First-principles data

When an O atom (bonded to 3 In and 1 Ga; 2.93 Å from the defect) at interstitial H (charge +1; as a hydroxyl; nearest metals Ga at 2.3 Å, Ga at 2.3 Å, Zn at 2.5 Å, In at 2.9 Å and In at 3.0 Å) in low-density amorphous InGaZnO4 (5.53 g/cm³) is calculated with r2SCAN (remark: not checked against measurements; a learned potential made the glass; includes a lasting rearrangement of the glass; without the cell's charged background, about 0.2 eV higher per unit of positive charge; with the core hole its sign may differ), the initial-state O 1s binding-energy shift (relative to its element's mean in the defect-free film) is 0.18 eV and the initial-state O 1s binding-energy shift (relative to the same atom without the defect) is 0.20 eV.

We ran r2SCAN on an O atom (bonded to 1 Ga and 2 Zn; 3.18 Å from the defect) at interstitial H (charge -1; as a hydroxyl; nearest metals Zn at 2.3 Å, Zn at 2.4 Å, In at 2.5 Å, Ga at 2.6 Å and Ga at 2.8 Å) in amorphous In-Ga-Zn oxide (In:Ga:Zn = 1:1:2) (remark: not checked against measurements; a learned potential made the glass; it may ionize in a larger cell; metals trap two of the electrons, and in HSE06 such forms are almost never as stable as charge +1; without the cell's charged background, about 0.2 eV higher per unit of positive charge; with the core hole its sign may differ) and found that its initial-state O 1s binding-energy shift (relative to its element's mean in the defect-free film) is -0.32 eV and its initial-state O 1s binding-energy shift (relative to the same atom without the defect) is -0.30 eV.

We ran r2SCAN on an O atom (of a hydroxyl; neighbours Zn at 1.98 Å (which has 5 O), In at 2.23 Å (5 O), In at 2.38 Å (6 O); H at 0.973 Å; 0.97 Å from the defect) at interstitial H (charge -1; as a hydroxyl; nearest metals Zn at 2.4 Å, In at 2.6 Å, In at 2.6 Å, In at 3.0 Å and In at 3.0 Å) in amorphous phase of In-Ga-Zn-O with 4:2:3 cation stoichiometry (remark: not checked against measurements; a learned potential made the glass; it may ionize in a larger cell; metals trap two of the electrons, and in HSE06 such forms are almost never as stable as charge +1; includes a lasting rearrangement of the glass; without the cell's charged background, about 0.2 eV higher per unit of positive charge; with the core hole its sign may differ) and found that its initial-state O 1s binding-energy shift (relative to its element's mean in the defect-free film) is 0.62 eV and its initial-state O 1s binding-energy shift (relative to the same atom without the defect) is 0.42 eV.

We ran r2SCAN on an O atom (bonded to 4 Zn; 3.12 Å from the defect) at an O vacancy (charge +2; the missing O was bonded to 1 Ga and 3 Zn; nearest metals Ga at 2.1 Å, Zn at 2.2 Å, Zn at 2.4 Å, Zn at 3.1 Å and Zn at 3.1 Å) in a-Ga-Zn-O (cation ratio Ga:Zn = 1:2) (remark: not checked against measurements; a learned potential made the glass; without the cell's charged background, about 0.2 eV higher per unit of positive charge; with the core hole its sign may differ) and found that its initial-state O 1s binding-energy shift (relative to its element's mean in the defect-free film) is 0.31 eV and its initial-state O 1s binding-energy shift (relative to the same atom without the defect) is 0.38 eV.

When an O atom (bonded to 4 Zn; 3.61 Å from the defect) at interstitial H (charge -1; as H on metal; nearest metals Zn at 1.7 Å, Zn at 1.7 Å, Zn at 2.5 Å, Zn at 2.7 Å and Zn at 2.8 Å) in a-In-Zn-O (cation ratio In:Zn = 1:3) is calculated with r2SCAN (remark: not checked against measurements; a learned potential made the glass; usually not the lowest form at this charge; without the cell's charged background, about 0.2 eV higher per unit of positive charge; with the core hole its sign may differ), the initial-state O 1s binding-energy shift (relative to its element's mean in the defect-free film) is -0.01 eV and the initial-state O 1s binding-energy shift (relative to the same atom without the defect) is -0.19 eV.

We ran r2SCAN on an O atom (bonded to 2 In and 1 Zn; to 3 In and 1 Zn without the defect; 1.92 Å from the defect) at an O vacancy (charge +2; the missing O was bonded to 3 In and 1 Zn; nearest metals In at 2.1 Å, In at 2.4 Å, Zn at 2.5 Å, In at 2.8 Å and Zn at 3.1 Å) in amorphous In-Ga-Zn oxide (In:Ga:Zn = 2:1:1) (remark: not checked against measurements; a learned potential made the glass; includes a lasting rearrangement of the glass; without the cell's charged background, about 0.2 eV higher per unit of positive charge; with the core hole its sign may differ) and found that its initial-state O 1s binding-energy shift (relative to its element's mean in the defect-free film) is 0.00 eV and its initial-state O 1s binding-energy shift (relative to the same atom without the defect) is -0.19 eV.

We ran r2SCAN on an O atom (bonded to 2 In and 2 Ga; to 2 In and 1 Ga without the defect; 3.19 Å from the defect) at an O vacancy (charge 0; the missing O was bonded to 2 In and 1 Ga; nearest metals Ga at 1.6 Å, In at 2.0 Å, In at 2.6 Å, In at 2.9 Å and In at 3.7 Å) in a-In-Ga-O (cation ratio In:Ga = 3:1) (remark: not checked against measurements; a learned potential made the glass; with the core hole its sign may differ) and found that its initial-state O 1s binding-energy shift (relative to its element's mean in the defect-free film) is 0.28 eV and its initial-state O 1s binding-energy shift (relative to the same atom without the defect) is 0.04 eV.

We ran r2SCAN on an O atom (bonded to 2 In and 1 Ga; to 2 In, 1 Ga and 1 Zn without the defect; 3.07 Å from the defect) at an O vacancy holding one H (charge +1; as H on metal; the missing O was bonded to 3 In; nearest metals In at 2.1 Å, In at 2.3 Å, In at 2.4 Å, In at 2.9 Å and Zn at 3.2 Å) in amorphous In-Ga-Zn oxide (In:Ga:Zn = 10:1:1) (remark: not checked against measurements; a learned potential made the glass; without the cell's charged background, about 0.2 eV higher per unit of positive charge; with the core hole its sign may differ) and found that its initial-state O 1s binding-energy shift (relative to its element's mean in the defect-free film) is -0.06 eV and its initial-state O 1s binding-energy shift (relative to the same atom without the defect) is 0.17 eV.

When an O atom (bonded to 3 Ga; 3.91 Å from the defect) at an O vacancy holding one H (charge +1; as H on metal; the missing O was bonded to 4 Ga; nearest metals Ga at 1.8 Å, Ga at 2.1 Å, Ga at 2.2 Å, Ga at 2.3 Å and Ga at 3.4 Å) in amorphous Ga2O3 is calculated with r2SCAN (remark: not checked against measurements; a learned potential made the glass; without the cell's charged background, about 0.2 eV higher per unit of positive charge; with the core hole its sign may differ), the initial-state O 1s binding-energy shift (relative to its element's mean in the defect-free film) is 0.85 eV and the initial-state O 1s binding-energy shift (relative to the same atom without the defect) is 0.33 eV.